Computed values

Compound  Case  Functional  Remark  Reaction energy E_rxn, non-interacting separate adsorbates [eV]
the reaction NH3* → NH2* + H* on Ru(0001) precovered with 0.6 cymene per nm²  1.59 nm² cell, cymene: p-cymene  RPBE//rev-vdW-DF2  not checked against measurements  -0.04
O abstraction from adsorbed cyclo[CH(O)CHCHCHCH] by the Mo(111) surface to form Cp(ads) and O(ads)  -  RPBE//rev-vdW-DF2  not checked against measurements  -1.38